Computed values

| compound | symmetry | case | functional | remark | result |
|---|---|---|---|---|---|
| baddeleyite-type HfO$_{2}$ | - | Hf monovacancy, charge -1, spin 1/2, about C1 symmetry, nucleus: O with 2 Hf at 1.91 to 1.96 Å, 2.55 Å from the atom with the most spin | DD-PBE0 on HSE06 geometries | the state is in doubt | isotropic ¹⁷O hyperfine coupling a -5.74 MHz; axial ¹⁷O hyperfine coupling b (A∥ = a + 2b) -4.29 MHz; quadrupole coupling eQVzz/h of ¹⁷O 1.31 MHz; net spin on the atom (in its Voronoi cell) 0.023 electrons |
| quartz (SiO$_{2}$) | P3$_{2}$21, trigonal | P substituting for O, charge 0, spin 1/2, about C1 symmetry, nucleus: O with 2 Si at 1.62 Å, 2.99 Å from the atom with the most spin | HSE | - | isotropic ¹⁷O hyperfine coupling a -3.70 MHz; axial ¹⁷O hyperfine coupling b (A∥ = a + 2b) -3.40 MHz; quadrupole coupling eQVzz/h of ¹⁷O -5.11 MHz; field-gradient asymmetry η 0.24; net spin on the atom (in its Voronoi cell) 0.021 electrons; net s spin on the atom (in its PAW sphere) 0.001 electrons |